{"formula": "α-Al₂O₃", "sg": "R3̄c", "case": "vanadium atom occupying an Al lattice site, charge -1, spin 3/2, about C3 symmetry, nucleus: V with 6 O at 2.03 to 2.08 Å, part of the defect and with the most spin", "xc": "DFT-HSE06", "remark": "transition-metal guests' couplings missed their lab check; the orbital term is left out, and may be large", "principal ⁵¹V hyperfine coupling constant of smallest magnitude [MHz]": -129, "intermediate-magnitude principal value of the ⁵¹V hyperfine tensor [MHz]": -132, "strongest principal component of the vanadium-51 hyperfine coupling [MHz]": -132, "core-electron contribution to the ⁵¹V Fermi contact coupling [MHz]": -224}